Simulation summary

| Compound | Symmetry | Method | Width of hyperbolic range [eV] | Mean interband ε2 from 800 to 2500 nm |
|---|---|---|---|---|
| BaAg₂AsTe₄ | I222, no. 23 | r2SCAN+rVV10 | 0.00 | 5.4 |
| Nb₅Zn | Cmmm, no. 65 | r2SCAN meta-GGA | 0.00 | 55 |
| PdPt7Bi2P2 | I4/mmm | r2SCAN meta-GGA | 0.00 | 50 |
| La3Ni2Al3 | Cmcm | r2SCAN meta-GGA | 0.00 | 43 |
| CuAu₅Ga₄ | C2/m, no. 12 | r2SCAN meta-GGA | 0.00 | 59 |
| CrNi₂Cu | P4/mmm, no. 123 | r2SCAN meta-GGA | 0.00 | 66 |
| Ca₃Ag₃Ga₈ | Immm, no. 71 | r2SCAN meta-GGA | 0.00 | 29 |
| In₆Ga₂Bi | C2/m, no. 12 | r2SCAN meta-GGA | 0.00 | 96 |